CsRbSnBr₃I₃ (C2) | GGA-PBEsol | formation energy: -1.24 eV per atom